Simulation summary

At the PBEsol level, ordered Sr₀.₅Ca₀.₅Se₂ [P4/nbm, tetragonal] shows an E_f of -1.34 eV atom⁻¹.
According to HSE06, NaCdF₃ [Pm3̄m, cubic] has an E_f of -2.36 eV atom⁻¹.